First-principles data

When NaBO₂ in Cmc2₁ (+1.5% uniaxial strain along [010]) is calculated with r2SCAN, the lowest optical phonon at the zone centre (negative if imaginary) is 49.34 cm⁻¹. When Ag₂CdSnS₄ (silver cadmium tin sulfide) in Pm (+1.5% uniaxial strain along [100]) is calculated with PET-OMat-S (machine-learned potential), the volume is 25.7 Å³ per atom. We ran PBEsol on MgPbCdSnTe4 in P2/m and found that its formation energy is -0.42 eV per atom. We ran r2SCAN on K₃ZnF₆ (potassium zinc fluoride) in P-1 (+3% biaxial strain in the (001) plane, other dimensions held) (remark: without LO-TO splitting) and found that its highest zone-center phonon is 432 cm⁻¹. We ran TM on Zr₂TaNbO₈F₂ in P2 and found that its volume is 13.3 Å³ per atom. We ran PBEsol on B2 MnPd in Pm-3m (+2% biaxial strain in the (110) plane) (remark: not the ground state; doubtful) and found that its mean Fermi velocity is 4.994 10⁵ m/s and its energy relative to the unstrained cell is 8.205 meV/atom. When SnSi₂Ge₃ in I-4m2 is calculated with r2SCAN, the volume is 23.5 Å³ per atom. We ran r2SCAN on Al₄SiGe₃P₄ in Cm (+2% biaxial strain in the (001) plane) and found that its longest distance from Al to its first shell of neighbours is 2.543 Å and its strain normal to the (001) plane is -1.030 %. We ran HSE06 on TiB (titanium boride) in P2₁/m and found that its density of states within about 0.4 eV of the Fermi level is 0.357 states/eV per atom and its highest zone-centre vibration of the computed cell is 770.7 cm⁻¹. We ran PBEsol on MgCdZnSe₂S in P1 and found that its volume is 24.3 Å³ per atom. When LaY₃ intermetallic in P-6m2 is calculated with PBEsol, the bulk modulus is 37 GPa. We ran HSE06 on Ba₂Ac₂O₄IBr in Amm2 and found that its computed band gap is 4.29 eV. When CaMgLuWO6 in Cm is calculated with SevenNet-0 (machine-learned potential), the bulk modulus is 148 GPa. We ran r2SCAN on InGa₃PSb₂As in Pmm2 and found that its computed smallest direct gap is 0.159 eV. We ran r2SCAN on GaNbO₄ (gallium niobium oxide) in P2₁2₁2 and found that its computed smallest direct gap is 2.792 eV. When Cu₂Se (copper selenide) in C2/m is calculated with HSE06+D3(BJ), the computed band gap is 0.00 eV. When Cu2Se (phase not stated) is measured, the band gap is 1.2 eV (possibly direct). We ran PBEsol on Cs₃Bi₃SeS₅ in Cm and found that its bulk modulus is 39 GPa. We ran PET-OMat-S+D3(BJ) (machine-learned potential) on Li₃SbSe₄ in I-42m and found that its highest zone-centre vibration of the computed cell is 385.3 cm⁻¹. We ran HSE06 on MgHf₃O₄ (magnesium hafnium oxide) in Pm-3m (on the lattice of MgHf3N4) and found that its computed band gap is 0.00 eV. When HfTi₂Se₆ (hafnium titanium selenide) in P-31m is calculated with LDA, the formation energy is -1.20 eV per atom. We ran LAK on ZrTaNb₂N₄ (zirconium tantalum niobium nitride) in Pmm2 and found that its computed band gap is 0.00 eV. We ran LC-ωPBE on zincblende SiGe in F-43m and found that its computed band gap is 5.38 eV. Measurements on Si0.5Ge0.5 (alloy, amorphous) find an optical gap of 1.43 eV (film, hydrogenated a-Si,Ge:H, about 50 at.% Ge, magnetron sputtered, Tauc plot). When TiTe₃ (titanium telluride) in P2₁/m is calculated with LDA, the density of states within about 0.4 eV of the Fermi level is 0.408 states/eV per atom. We ran HSE06 on CoInSi in P21/m and found that its density of states within about 0.2 eV of the Fermi level is 0.396 states/eV per atom. When BaRhIrSi₂ (barium rhodium iridium silicide) in I-4m2 is calculated with SG4, the lowest optical phonon at the zone centre (negative if imaginary) is 104.2 cm⁻¹. When Rb₂BiOF₅ in I4mm is calculated with PBEsol (remark: without LO-TO splitting), the highest zone-center phonon is 671 cm⁻¹. We ran rev-vdW-DF2 on AgBO₂ in C2/c and found that its computed band gap is 1.69 eV. When BaPdCuSi in R3m is calculated with vdW-DF, the density of states within about 0.2 eV of the Fermi level is 0.465 states/eV per atom and the mean Fermi velocity is 5.834 10⁵ m/s. When Mg₄SnS₄Te in R3m is calculated with revTPSS, the hole mass (harmonic mean over directions) is 0.407 m_e. We ran PBEsol+DMFT on Mn₂InAl intermetallic in P4/mmm (on the lattice of Mn2InGa) and found that its largest lasting moment of a d shell in the paramagnet is 2.679 μB and its largest instantaneous moment of a d shell is 3.042 μB. When CaZr₂Pt₂ intermetallic in I4/mmm is calculated with PBEsol, the resistivity times mean free path, ρλ (in the basal plane) is 23.78 10⁻¹⁶ Ω m², the resistivity times mean free path, ρλ (along c) is 16.08 10⁻¹⁶ Ω m², the Poisson's ratio (Hill average) is 0.357, the longitudinal speed of sound in a polycrystal is 4.282 km/s, the transverse speed of sound in a polycrystal is 2.019 km/s and the elastic Debye temperature is 239.4 K. When InSbS3 in Cmc21 is calculated with rVV10, the electron effective mass is 0.32 electron masses.